First-principles data

Zr3Al (Pm-3m), antisite disorder, long-range order parameter 0.74, where 1 is ordered and 0 random, atoms at rest, averaged over directions / PBEsol + Kubo-Greenwood (remark: not checked against measurements) / residual resistivity ρ$_0$ 115 micro-ohm cm
CoSi (cobalt monosilicide) (P2$_1$3), random distribution of interstitial carbon, defect-to-lattice-site ratio 3.1:100, initial spin moments aligned parallel, no thermal displacements, directional average, majority and minority spin channels as parallel resistors / r²SCAN + Kubo-Greenwood on PBEsol geometries (remark: not checked against measurements; spin mixing could raise it; unreliable and perhaps mostly an artifact, as the method gives even the perfect crystal a sizable resistivity; the host has few or slow carriers, so it may be off severalfold; the interstitials may not be on their most stable site; another site could change it twofold or more; this functional tends to overestimate metals' moments) / residual resistivity ρ$_0$ 428 micro-ohm cm / concentration-normalised residual resistivity of the defects 140 μΩ cm per % of sites
Al (Fm-3m), randomly placed Hf atoms on Al sites, 12.0 per 100 lattice sites, atoms at rest, averaged over directions / r²SCAN + Kubo-Greenwood on PBEsol geometries / residual resistivity ρ$_0$ 62.1 micro-ohm cm / concentration-normalised residual resistivity of the defects 5.2 μΩ cm per % of sites
W (wolfram) (Im$\bar{3}$m), Nb randomly substituted for W, concentration of 25.0 per 100 host sites, no thermal vibrations, isotropic average / r²SCAN + Kubo-Greenwood on PBEsol geometries (remark: spin-orbit coupling, which is left out, would probably raise it) / residual resistivity ρ$_0$ 5.8 micro-ohm cm / concentration-normalised residual resistivity of the defects 0.23 μΩ cm per % of sites
CoSi$_2$ (cobalt disilicide) (Fm$\bar{3}$m), Ir randomly substituted for Co, 12.1 defects per 100 lattice sites, i.e. 36% of the Co sublattice, static lattice, directionally averaged / r²SCAN + Kubo-Greenwood on PBEsol geometries (remark: a cell changed shape, which a film might not allow) / residual resistivity ρ$_0$ 45.8 micro-ohm cm / concentration-normalised residual resistivity of the defects 3.8 μΩ cm per % of sites